First-principles data

With r2SCAN+rVV10, we obtain for the etch step (*Ge)SiHF2 → *GeF + SiHF(g) (SiHF leaving) on Ge(111) surface with each topmost Ge atom bonded to one H atom (simulation cell of 1.25 nm²) (remark: the saddle covers only part of the step; the saddle may be that of another motion) a zero-point energy change from initial to transition state of -0.08 eV.

Calculations on the reaction O-AlMe(OiPr)* + NH2 → O-AlMe(OCMe2)* + NH3 (hydrogen abstraction by a radical; following O-H* + AlMe2(OiPr) → O-AlMe(OiPr)* + CH4; the grafted Al is bonded to one O and one OH of the surface) on α-cristobalite SiO2(101) with 4.9 single silanols per nm² (1.63 nm² cell) with r2SCAN+rVV10 (remark: the saddle may be that of another motion) yield a ZPE(TS) − ZPE(adsorbed reactants) of -0.04 eV and a ZPE contribution to the barrier height measured from the separated reactants of 0.08 eV.

Calculations on the etch step (*Si)2SiBr2 + HBr(g) → (*Si)SiBr3 + *SiH (HBr breaking the Si-Si back bond; once the site has reacted with 1 HBr) on Si(111), with one H on each top Si atom (1.15 nm² cell) with r2SCAN+rVV10 (remark: other bonds change too) yield a change in zero-point energy from the adsorbed reactant to the transition state of -0.07 eV, a zero-point vibrational energy (ZPVE) contribution to the transition state energy relative to isolated reactants of -0.04 eV and a ΔE_ZPE for forming the product from the separated reactants of 0.02 eV.

Calculations on the etch step (*Ge)(*GeF)(*Si)SiF + F(g) → (*Ge)(*GeF)SiF2 + *Si• (F• breaking the Si-Si back bond) on (100)-(2×1) Si0.5Ge0.5 with one F on each dimer atom (initial bond lengths at one Si site: Si–F 1.59 Å, Si–Si 2.36 Å, Si–Ge 2.39 and 2.47 Å, cell area 1.22 nm²) with r2SCAN+rVV10 (remark: its electronic state is in doubt; one random arrangement of the alloy; the etchant has already bound at the start; the saddle may be that of another motion) yield a zero-point vibrational energy correction to the reaction barrier from the path's starting geometry of -0.02 eV and a ZPE correction to ETS (referenced to separated reactants) of 0.03 eV.

With r2SCAN+rVV10, we obtain for the reaction NH3 → NH2* + H* (dissociative adsorption) on clean GaN(10-10) (A = 0.99 nm² per surface cell) a difference in zero-point energy between the transition state and the adsorbed state of -0.14 eV, a zero-point vibrational energy (ZPVE) correction to the TS energy, relative to the separated reactants of -0.02 eV, a ZPE contribution to the adsorption energy of the precursor state before reaction of 0.12 eV and a difference in zero-point energy between the product and the separated reactants (product minus reactants) of 0.06 eV.

Calculations on the etch step *TiCl2 + HCl(g) → *TiCl2-Cl + H (on 1 O) (HCl splitting its H-Cl bond; once the site has reacted with 2 HCl) on bare TiO2 anatase (001) (surface area of 1.28 nm² per cell) with r2SCAN+rVV10 (remark: the reference surface relaxed to a lower form; the surface is metastable, as it has a lower form) yield a ZPVE correction to the activation barrier from the adsorbed state of -0.04 eV, a ZPE correction to ETS (referenced to separated reactants) of 0.00 eV, a zero-point energy contribution to the adsorption energy prior to reaction of 0.04 eV and a reaction ZPE change, ΔZPE_rxn (product minus separated reactants) of 0.13 eV.